Computed values

monoclinic I6Pb5S2 [C2/m]
functional: HSE06
formation enthalpy: -0.68 eV atom⁻¹

NaSc(SeO3)2 [Pnma]
functional: LDA
formation enthalpy: -1.99 eV atom⁻¹